{"formula": "atomic N on the Ir(100) surface", "case": "1.7 N atoms/nm², most stable site", "xc": "rev-vdW-DF2", "remark": "the real surface reconstructs, unlike this one", "maximum host-atom displacement [Å]": 0.07, "host-lattice strain energy [eV]": 0.16}
{"formula": "transition-state structure for F diffusing into the Mo(110) slab", "case": "1.8 F atoms/nm², between its most stable site on the surface and that 2.15 to 4.3 Å deep", "xc": "rev-vdW-DF2", "maximum host-atom displacement [Å]": 0.41, "host-lattice strain energy [eV]": 2.52}